Calculated properties

Formula; System; Theory; Remark; ¹⁷O quadrupolar coupling constant C_Q [MHz]
amorphous-phase InGaZnO4; O atom (bonded to 2 In and 1 Zn at 1.91 to 2.10 Å), melt-quench model no. 1, without defects; LAK on r²SCAN geometries; "such values missed their lab check; a learned potential made the glass"; 5.06